Calculated properties

Q: What does MACE-MPA-0 (machine-learned potential) give for CdPb3 [Pm-3m]?
A: The alloy formation energy referenced to the Fm-3m phases of lead and cadmium is 31.71 meV atom⁻¹.